HSE06 ΔSCF on r2SCAN+rVV10 geometries run on α-cristobalite SiO₂(101) with 4.9 Q³ silanols/nm², Sb atom (in C5H14OSbSiTe; bonded to O and Te, and to O of the surface) of the adsorbed product of the step O-Sb(OEt)2* + Te(SiMe3)2 → O-Sb(OEt)(Te(SiMe3))* + SiMe3(OEt) (earlier: Sb(OEt)3 binds at O-H and loses OEt as EtOH), coverage 0.61 × 10¹⁴ cm⁻² (remark: not checked against measurements; the product may have lower forms; less sure, as electrons probably drifted into a level that the hole pulls down) finished: core-level Sb 3d5/2 binding-energy shift (relative to Sb bonded to 3 O in gaseous Sb(OEt)3) = -0.16 eV